r2SCAN+rVV10 predicts that a neutral Te vacancy (site 4 of 9) in InSb5Te9 (space group P3m1) (45-atom cell) has a calculated HOMO-LUMO energy gap ΔEHL of 0.045 eV.
r2SCAN predicts that orthorhombic Ti4Pd2Si3Ge (space group Amm2, orthorhombic) has a bulk modulus of 163 GPa.
WC predicts that a neutral Se vacancy (site 2 of 2) in InAlSe2 (space group R3m) (28-atom cell, from the pure elements) (remark: doubtful: it includes the strain energy of another functional's geometry) has an E_f of 2.52 eV.
r2SCAN+SOC predicts that a P substitutional on C (next to 1 Mo and 3 Si) in rhombohedral WMoSi3C5 (space group R3m, rhombohedral) (1/20 substitution) has a substitution energy E_sub of 0.50 eV.
PBEsol predicts that orthorhombic Ti2Al (space group Pnma, orthorhombic) has a N(E) within ~0.4 eV of EF of 1.007 states/eV per atom.
HSE06 gives the monoclinic IrPdSi2(0 1 0) surface (space group P21/m, monoclinic) (8.8-Å-thick slab) a calculated electronic band gap of 0.00 eV.
HSE06 gives W substituting for Zr (14-fold site) in Zr5Si3 (space group Fmmm) (1 in 20) a N(E) within ~0.4 eV of EF of 0.697 states/eV per atom.
PBEsol gives Hg4S3Se (space group Pm) a volume per atom of 26.2 Å³ per atom.